{"formula": "amorphous Ta3N5", "case": "reaction Ta-N + NH3 → Ta-NH2 + H-N of one molecule with one Ta-N bond, at one 2.04 Å bond picked as typical, with the attacked Ta bonded to 6 N, and the leaving N to 4 Ta at angles of 99°, 112° and 127° to the bond, with the molecule beside it, before it reacts", "xc": "r2SCAN+rVV10", "remark": "a learned potential made the glass; other bonds change too", "Bader charge on the attacked Ta atom [e]": 2.50, "AIM charge on the departing nitrogen atom [e]": -1.63, "atoms-in-molecules (AIM) net charge of the molecule's nitrogen [e]": -1.30, "partial charge (Bader) on the transferred H [e]": 0.44}